Computed values

a free-standing (001) film of 12 cation layers cut from polar orthorhombic (Pca21) Hf0.5Zr0.5O2, polar axis c, Hf and Zr in alternate planes, 1×2 cell, with 1 × (O²⁻ added on the positive face and O²⁻ taken off on the negative face) per 53 Å² cell
functional: r2SCAN on r2SCAN+rVV10 geometries
remark: not checked against measurements; rough, as the bare film leaves this phase
energy change ΔE on adding charges to the faces of the bare film, per pair (negative if exothermic): 1.514 eV

a free-standing (001) film of 6 cation layers cut from polar orthorhombic (Pca21) ZrO2, polar axis c, at -1.5% biaxial strain, with 1 × (OH⁻ added on the positive face and H⁺ added on the negative face) per 26 Å² cell
functional: HSE06 on r2SCAN+rVV10 geometries
remark: not checked against measurements; rough, as the bare film leaves this phase
E(products) − E(reactants) per pair of charges put on the faces when the bare slab takes up H2O: -0.723 eV

freestanding HfO2 membrane with (110) faces and 6 cation layers, derived from the tetragonal P42/nmc polymorph, indexed with a = 3.6 Å, b = 3.6 Å, c = 5.2 Å, coverage of 1 NH3 per 26 Å² on each surface
functional: r2SCAN+rVV10
remark: not checked against measurements; the film left that phase as it relaxed, and what it became depends on the search; the bare film was held to its symmetry
ΔE per adsorbed NH3 with respect to the clean film (negative when adsorption is favored): -2.726 eV

6-cation-layer free-standing (0001) slab of hexagonal wurtzite ZnO (P63mc), 2×2 cell, adsorbates: NH2⁻ (positive face) and H⁺ (negative face), coverage 2 per 36 Å² on each face
functional: r2SCAN+rVV10
remark: not checked against measurements; rough, as the bare film leaves this phase
E(products) − E(reactants) per pair of charges put on the faces when the bare slab takes up NH3: -2.449 eV